Simulation summary

[r2SCAN] titanium disilicide in Fddd, free-standing (111) slab, 0.87 nm thick,, shortest axis a, longest axis c, slab of 14 atomic planes terminated by Si on both sides, cut 0.28 Å above the next Si plane, top face carrying an ordered N layer at 4.4 atoms nm⁻², at 300 K with current in the [10-1] direction (remark: not checked against measurements; for the clean film: partly reconstructed from the ideal cut): fraction of the adsorbate-free film's ballistic conductance along the same lattice direction = 0.874
[PBEsol on rescaled r²SCAN geometries] copper dialuminide in I4/mcm, free-standing (101) slab, 1.12 nm thick,, 18 atomic layers thick, terminated on each side by Al 0.34 Å above the next Cu plane before relaxation, ordered top-side Cl adsorption at 4.3×10¹⁴ atoms/cm², [010] transport at 300 K (remark: not checked against measurements; for the clean film: partly reconstructed from the ideal cut): fraction of the adsorbate-free film's ballistic conductance along the same lattice direction = 0.784
[RPBE on rescaled r²SCAN geometries] tantalum arsenide in I41md, free-standing (001) slab, 1.17 nm thick,, thickness: 8 atomic layers, termination: asymmetric (Ta on top), top-side adsorbate: ordered O at 8.4 atoms/nm², temperature: 300 K, transport axis: in-plane <100> with the lower conductance (remark: not checked against measurements; for the clean film: a lower magnetic state may have been missed): fraction of the adsorbate-free film's ballistic conductance along the same lattice direction = 0.877
[r2SCAN] rhodium in Fm-3m, free-standing (111) slab, 3.08 nm thick,, 14 atomic layers thick, top surface covered by an ordered oxygen overlayer at 8 atoms nm⁻², T = 300 K, current ∥ [1-21] (remark: not checked against measurements; for the clean film: magnetic here, unlike the bulk, perhaps spuriously; for the clean film: functionals differ widely on its moments): fraction of the adsorbate-free film's ballistic conductance along the same lattice direction = 0.871
[r2SCAN] tantalum phosphide in I41md, free-standing (001) slab, 0.57 nm thick,, asymmetric slab of 4 atomic layers, ordered O adlayer (9 atoms/nm²) on the Ta-terminated top surface, 300 K, transport along the higher-conductivity in-plane <100> direction (remark: not checked against measurements; for the clean film: magnetic here, unlike the bulk, perhaps spuriously; for the clean film: functionals differ widely on its moments): fraction of the adsorbate-free film's ballistic conductance along the same lattice direction = 1.35